Simulation summary

| compound | space group | theory | remark | heat of formation [eV per atom] |
|---|---|---|---|---|
| ordered WSe0.5Te1.5 | No. 6 | LDA | doubtful: it includes the strain energy of another functional's geometry | -0.16 |